With HSEsol, we obtain for the neutral Se vacancy (5-fold site) in ScY3La3Se8 [R-3m] (30-site supercell) a density of states within about 0.4 eV of the Fermi level of 0.384 states/eV per atom.